First-principles data

step HCOOH* → HCO* + OH* on the (111) surface of iridium precovered with 1.9 (Cp) per nm², 1.61 nm² surface supercell by r²SCAN+rVV10//rev-vdW-DF2 (remark: not checked against measurements; the layer has a lower arrangement that the search missed) → reaction energy with each species adsorbed separately -0.12 eV
C2H6* dissociation to 2 CH3* on Rh(100) by optB88-vdW//rev-vdW-DF2 (remark: not checked against measurements) → reaction energy with each species adsorbed separately 0.22 eV
reaction SiH3CH3* → SiH2CH3* + H* on Si-terminated CoSi2(111) precovered with 1.8 PF3 per nm², 1.12 nm² surface supercell by rev-vdW-DF2 (remark: not checked against measurements) → reaction energy with each species adsorbed separately -0.79 eV